{"compound": "gaseous Ti(NEtMe)⁺", "system": "rearranged, cation of: (ethylmethylamido)titanium", "method": "ωB97M-V//ωB97X-D3(BJ)", "ground-state spin multiplicity": 3}
{"compound": "gaseous AlI", "method": "ωB97M-V//PBE0-D3(BJ)", "ground-state spin multiplicity": 1}
{"compound": "gaseous MoCl5(PMe3)", "method": "ωB97M-V//PBE0-D3(BJ)", "ground-state spin multiplicity": 2}
{"compound": "gaseous CHI2⁻", "system": "anion of: diiodomethyl radical", "method": "ωB97M-V//ωB97X-D3(BJ)", "ground-state spin multiplicity": 1}
{"compound": "gaseous Mo(O)Et⁻", "system": "anion of: ethyloxomolybdenum", "method": "ωB97M-V//ωB97X-D3(BJ)", "remark": "a ground state's spin is unsure", "ground-state spin multiplicity": 3}
{"compound": "gaseous CI2", "method": "ωB97M-V//PBE0-D3(BJ)", "ground-state spin multiplicity": 1}
{"compound": "gaseous MoOBr⁺", "system": "cation of: bromooxomolybdenum", "method": "ωB97M-V//ωB97X-D3(BJ)", "ground-state spin multiplicity": 3}
{"compound": "gaseous NtBu⁻", "system": "anion of: tert-butylnitrene", "method": "ωB97M-V//ωB97X-D3(BJ)", "ground-state spin multiplicity": 2}